DFT results

formula; symmetry; system; theory; remark; γ_surf [J m-2]; measured
Rb2CdCl4; I4/mmm; (100) surface, 7.8 Å film; PBEsol; -; 0.2; -
(001)-oriented rock-salt TaC surface; Fm-3m; 8.9 Å film; revPBE; doubtful: it includes the strain energy of another functional's geometry; 1.5; TaC (phase not stated): mean surface energy 1.29 J/m² (1373 K)
CrB-type SrSi; Cmcm; (100) surface, 4.8 Å film; PBE; -; 0.8; -
(001)-oriented In2B surface; Pnnm; 9.5 Å film; PBE+D4; doubtful: it includes the strain energy of another functional's geometry; 1.0; -
MgPb; Pmma; (100) surface, 8.0 Å film; r2SCAN+rVV10; doubtful: it includes the strain energy of another functional's geometry; 0.5; -
TaVN; P4/nmm; (100) surface, 6.1 Å film; PET-OMat-S (machine-learned potential); -; 2.7; -
AlGa2As3; P3m1; (11-20) surface, 10.0 Å film; PBEsol; -; 0.7; -
(110)-oriented ordered NaMgSb0.5As0.5 surface; Pmma; 6.7 Å film; PET-MAD-S 1.6 (machine-learned potential); -; 0.6; -